optB88-vdW//rev-vdW-DF2 gives MoO2Cl2* + Al* → MoO2Cl* + AlCl* on Mo(110) (remark: the same calculation in rev-vdW-DF2 missed its lab check; the barrier may be too low, as DFT didn't follow the whole path) an activation barrier from the separately adsorbed reactants of 0.73 eV. rev-vdW-DF2 gives the reaction Ru(Me-amd)* + O* → Ru(CH3NC(CH3)NCH2)* + OH* on Ru(10-15) (Me-amd: N,N'-dimethylacetamidinate) (remark: this method missed its lab check) an activation barrier from the separately adsorbed reactants of 1.58 eV. r2SCAN+rVV10//rev-vdW-DF2 predicts that the reaction Ir(acac)(CO)2* + H* → Ir(CO)2* + Hacac* on Al/Ir-terminated IrAl(110) (Hacac: acetylacetone (enol), acac: acetylacetonate) (remark: the same calculation in rev-vdW-DF2 missed its lab check; the saddle is only one stage's, and another may be higher; DFT didn't follow the whole path) has an activation barrier from the separately adsorbed reactants of 1.51 eV. RPBE//rev-vdW-DF2 gives the reaction of adsorbed cyclo[CCCH2CH2CHCHCH2CH] with adsorbed O to adsorbed cyclo[CCCH2CHCHCHCH2CH] and OH on Rh(211) an activation barrier from the separately adsorbed reactants of 1.76 eV.